First-principles data

tetragonal PbTiO3 (space group P4mm), -2.25% uniaxial strain along [001] by DFT-LDA -> calculated smallest direct gap 2.758 eV